{"compound": "gaseous MgBr2", "method": "PBE0-D3(BJ)", "coordination bond length Mg-Br, central atom to ligand [Å]": 2.314, "IAO charge on the central Mg [e]": 1.53, "Q_Bader of the central Mg [e]": 1.66}
{"compound": "gaseous MgBr(OH)⁻", "system": "doublet, anion of: bromo(hydroxo)magnesium", "method": "ωB97X-D3(BJ)", "distance between the magnesium and bromine atoms [Å]": 2.496, "distance between the magnesium and oxygen atoms [Å]": 1.875, "Br–Mg–O valence angle [deg]": 116}